Calculated properties

ZnAl2Te4 in I-4
functional: HSE06
remark: doubtful: it includes the strain energy of another functional's geometry
energy relative to the P-42m phase: -8.76 meV/atom

VB2 in R-3m, -0.8% uniaxial strain along [0001]
functional: HSE06
lowest ω_opt(Γ) (< 0 if imaginary): 298.0 cm-1